[r2SCAN+rVV10] (01-1)-oriented triclinic C10H12CdN4O4 surface (#2), top layer H, then N, H, H, CNH (out of CONH), C, H, 2 C (out of C3O), 2 H, C3O, CON (out of CONH), H and N, from the bulk band edges: ionization potential (IP) = 5.41 eV
[r2SCAN+U] Y0.75Gd0.25TiO3 (#62), randomly substituted solid solution: E_form = -3.58 eV atom⁻¹
[r2SCAN with HSE06 band edges] gudmundite (FeSbS), P incorporated on the S sublattice (P_S): (−1/0) defect level above the top of the valence band = 0.59 eV, (−1/0) defect level below the bottom of the conduction band = 0.72 eV
[DFT (r2SCAN)] (11-20)-oriented hexagonal Zr3Ti3SiAs2 surface (#189), top layer 2 Ti, then SiAs2: work function φ = 3.09 eV
[hybrid DFT (HSE06)] (100)-oriented triclinic Sm(NH2SO3)3·H2O surface (#2), top layer half a layer of O, then O, from the bulk band edges (remark: 4f levels left out): EA = 1.74 eV
[DFT (r2SCAN)] (01-14)-oriented trigonal TlAl(SO4)2 surface (#164), top layer 2 O, then O: calculated surface bandgap E_g = 1.57 eV
[hybrid DFT (HSE06)] (100)-oriented cubic SrSnF6 surface (#225), top layer F, then SrSnF4, from the bulk band edges: ionization potential (IP) = 11.33 eV
[r2SCAN+rVV10 with HSE06 band edges] monoclinic ZnInGeAs3 (#8), In vacancy (V_In), optimal growth conditions for forming the defect (remark: further charges may be stable): energy of defect formation with the Fermi level at the gap centre = 1.99 eV